| Formula | Symmetry | Case | Functional | Remark | Surface energy σ [J/m2] |
|---|---|---|---|---|---|
| TiVZn4(101) slab | P4/mmm | 10.6 Å slab | r2SCAN | - | 1.86 |
| Cs3Ag2Cl3Br2(100) slab | I4/mmm | 5.1 Å slab | BEEF-vdW | doubtful: it includes the strain energy of another functional's geometry | 0.15 |
| BaPt3(10-10) slab | R-3m | 7.9 Å slab | PBEsol | - | 1.60 |
| MgCu2In(10-10) slab | P6_3/mmc | 11.3 Å slab | LDA | doubtful: it includes the strain energy of another functional's geometry | 1.47 |
| ReO3 (rhenium trioxide) | P6/mmm | (10-10) face, 15.4 Å slab | vdW-DF-cx | doubtful: it includes the strain energy of another functional's geometry | 1.24 |
| NaZnAsO4 (sodium zinc arsenate) | I-4 | (100) face, 12.8 Å slab | mBEEF | doubtful: it includes the strain energy of another functional's geometry | 0.67 |
| CaZrV2O8 | I-4m2 | (100) surface, 3.5 Å film | r2SCAN | - | 0.70 |
| SrCaAuZn(010) slab | Amm2 | 6.5 Å slab | PET-OMAD-S (machine-learned potential) | - | 0.61 |
| HfZrBi(110) slab | I4mm | 7.9 Å slab | HSE06 | doubtful: it includes the strain energy of another functional's geometry | 1.34 |
| Mg2Sn5(101) slab | P4/mbm | 7.7 Å slab | r2SCAN | - | 0.51 |
| IrRhZnSn | F-43m | (110) surface, 4.4 Å film | HSE06 | doubtful: it includes the strain energy of another functional's geometry | 1.53 |
| Mg2Cd2HgS5 | Cm | (010) surface, 4.1 Å film | MACE-MPA-0 (machine-learned potential) | - | 0.30 |
| WMo2Al8 | C2/m | (100) surface, 9.0 Å film | r²SCAN+SOC | doubtful: it includes the strain energy of another functional's geometry | 2.44 |
| CaZnIn4(110) slab | Cmcm | 4.3 Å slab | LDA | doubtful: it includes the strain energy of another functional's geometry | 0.82 |
| V5Ge(100) slab | Cmmm | 10.3 Å slab | r²SCAN+D3(BJ)-ATM+SOC | - | 2.84 |
| Ag6Al | C2/m | (001) surface, 18.8 Å film | r2SCAN | - | 1.11 |